At the DFT-r2SCAN level, a Mo Σ11(332) GB with a vacancy at the compressed site shows a grain-boundary free volume of 0.290 Å and a specific grain boundary resistance of 0.812 fΩ m².

At the DFT-r2SCAN level, the Σ3(112) GB of W with H_i at site 1 and N_i at site 3 shows a grain-boundary free volume of 0.634 Å and a specific grain boundary resistance of 1.879 fΩ m².